We ran optB88-vdW//rev-vdW-DF2 on CH3NCH2 adsorbed on Al/Ni-terminated NiAl(110) (remark: the same calculation in rev-vdW-DF2 missed its lab check on binding energies) and found that its harmonic free energy of adsorption at 10 Pa (200 °C) is 0.18 eV, its harmonic free energy of adsorption at 10 Pa (300 °C) is 0.46 eV and its harmonic free energy of adsorption at 10 Pa (400 °C) is 0.73 eV.

When an O atom (bonded to 3 In; to 4 In without the defect; 1.98 Å from the defect) at an O vacancy (charge 0; the missing O was bonded to 4 In; nearest metals In at 1.8 Å, In at 2.2 Å, In at 2.9 Å, In at 3.0 Å and In at 3.1 Å) in amorphous In2O3 (a-In2O3) is calculated with DFT (r2SCAN) (remark: such values missed their lab check; a learned potential made the glass; it may ionize in a larger cell; includes a lasting rearrangement of the glass), the quadrupole coupling C_Q of ¹⁷O is -3.52 MHz and the field-gradient asymmetry η is 0.87.

We ran ωB97M-V/SMD//B3LYP-D4 with 12 explicit outer waters on Ga(C6H5N3)(OH)(H2O)4²⁺ (aq) (octahedral, singlet, ligand bound by 1 ring N, protonated at ring N; ligand, in any protonation state: benzotriazole) and found that its total intrinsic atomic orbital charge on the outer waters is 0.51 e.

When scission of surface-bound Al(CH3)Br into surface-bound AlBr and CH3 on Mo(111) is calculated with RPBE//rev-vdW-DF2, the activation barrier from the adsorbed reactant is 0.34 eV.

When P-site N (N_P) in B3 AlP (uncharged) is calculated with HSE06 (partly with r2SCAN force constants) + T-matrix and Boltzmann transport (remark: the same calculation in r2SCAN missed its lab check), the threshold defect concentration (lowering the lattice thermal conductivity at 300 K by 10%) is 1.8e+19 cm⁻³ and the threshold defect concentration (lowering the lattice thermal conductivity at 300 K by 50%) is 3.3e+20 cm⁻³.

We ran r2SCAN+rVV10 on a loss peak (mostly the Ga-H stretch of GaH bonded to three N) in the infrared difference spectrum (after less before, reacting groups only, field normal to the surface, 20 cm-1 line width) of the step H* + H* → H2(g) (at two bonded surface atoms (Ga-H and N-H)) on otherwise clean GaN(10-10) (in-plane cell area of 1.3 nm²) (remark: the product may have lower forms) and found that its harmonic wavenumber is 1985 cm-1.

When N migration by the vacancy mechanism in wurtzite BeO [P63mc] (path: the lowest for long-range travel within one plane, on O's site, paired with a vacancy of O, charge +1) is calculated with hybrid DFT (HSE06) (remark: a rival form or path lies close; not checked against measurements), the migration volume (positive if pressure raises the barrier) is 1.3 Å³, the slope of the migration barrier with tensile biaxial strain in the (001) plane is 22 meV/%, the slope of the migration barrier with tensile strain under uniaxial stress along [100] (minimum over orientations) is -37 meV/% and the slope of the migration barrier with tensile strain under uniaxial stress along [100] (maximum over orientations) is 98 meV/%.

We ran r2SCAN on HSE06 geometries on the Al–vacancy complex (Al_Si–V_O) in quartz (SiO2) [P3221, trigonal] (charge 0, spin 1/2, about C1 symmetry, nucleus: O with 2 Si at 1.60 to 1.62 Å, 1.6 Å from the atom with the most spin, the higher in isotropic coupling's size of 2 such) (remark: this charge is never the stable one) and found that its quadrupole coupling eQVzz/h of ¹⁷O is -5.28 MHz and its net spin on the atom (in its Voronoi cell) is 0.057 electrons.

When the B–Ti complex (B_Mg–Ti_Mg) in periclase (MgO) (charge +2, C1 but nearly Cs symmetry, local vibrational mode: the highest of 4) is calculated with RPBE at r2SCAN's lattice (remark: its lab check passed, but had no case like this), the harmonic wavenumber is 1134 cm-1.

When a near-interface Si dangling bond with one Si–Si and two Si–O back bonds in a stack of SiO2 on Si0.75Ge0.25(110) coherently strained to Si (1.4 Å into the amorphous SiO2 from interface 1, total charge 0, reaction: Si• + H2O → Si-OH + H) is calculated with LC-ωPBE (remark: one path at one site in one model; the released atom ends up bonded, not free; an end point may not be fully relaxed; the path dips below its start; not checked against measurements), the energy of the initial state relative to the neutral dangling bond alone and H2O in the gas is -0.07 eV.

When a B atom (in B2H5; bonded to 3 H and B, and to N of the surface; one of 2 alike) of the adsorbed product of the step N-H* + B2H6 → N-B2H5* + H2 on β-Si3N4(0001) surface with 6.0 NH2 and 6.0 NH groups per nm² (surface coverage 0.67 nm⁻²) is calculated with HSE06 ΔSCF on r2SCAN+rVV10 geometries (remark: not checked against measurements; the product may have lower forms), the core-level B 1s binding-energy shift (relative to B bonded to 4 H and B in gaseous B2H6) is -3.14 eV.

We ran HSE06-D3(BJ)//r2SCAN+rVV10 on the etch step (*Ge)2GeBr2 + HF(g) → (*Ge)GeBr2F + *GeH (HF breaking the Ge-Ge back bond; once the site has reacted with 1 Br2) on Ge(100)-(2×1), with one Br on each dimer atom (1.28 nm² cell) (remark: includes the strain of a crowded layer; its k-points omit Γ, so the gap may be too wide) and found that its computed gap of the thin slab with its surface states (before the step) is 1.42 eV, its highest occupied level of the slab (before the step, relative to vacuum) is -6.21 eV and its lowest unoccupied level of the slab (before the step, relative to vacuum) is -4.79 eV.

When Ti-vacancy-assisted migration of Ti-site Sn in C54 TiSi2 (path: the lowest for long-range travel along one line) is calculated with DFT (r2SCAN) (remark: a rival form or path lies close; not checked against measurements), the migration volume (positive if pressure raises the barrier) is 9.5 Å³, the slope of the migration barrier with tensile biaxial strain in the (001) plane is -162 meV/% and the slope of the migration barrier with tensile strain under uniaxial stress along [100] is -77 meV/%.

We ran LAK on r2SCAN geometries on an H atom (of a hydroxyl; nearest O at 0.969 and 2.27 Å; its O has Zn at 2.03 Å (which has 4 O), In at 2.36 Å (6 O), In at 2.39 Å (6 O)) at interstitial H (charge +1; as a hydroxyl; nearest metals Zn at 2.4 Å, In at 2.7 Å, Ga at 2.8 Å, In at 2.8 Å and Zn at 3.0 Å) in amorphous indium gallium zinc oxide with an atomic ratio of In:Ga:Zn = 5:1:3 (remark: such values missed their lab check, which had only other elements; a learned potential made the glass) and found that its quadrupole coupling C_Q of ²H is 0.296 MHz and its field-gradient asymmetry η is 0.05.

We ran DFT (PBEsol) on Ti-site-substituted SrTiO3 in the perovskite structure (1 Zr per 4 f.u.) (pseudomorphic (111) film on SrRuO3, P1 symmetry) (remark: not checked against measurements; for one orientation of the dopants) and found that its lowest zone-center optical phonon (20-atom cell, no LO-TO splitting) is 46 cm-1 and its highest zone-center optical phonon (20-atom cell, no LO-TO splitting) is 830 cm-1.

We ran HSE06 (relaxed in HSE06) on the O-site N dopant in a-InGaZnO4 (270 K/ps quench) (O site originally coordinated by two Ga (1.87, 1.92 Å), one In (2.18 Å) and one Zn (2.22 Å)) (remark: a learned potential made the glass; not checked against measurements, and a related check on crystals missed; one site in one model; may include the glass's own relaxation) and found that its transition level below conduction band (0/-1) is 1.00 eV and its transition level above valence band (0/-1) is 1.38 eV.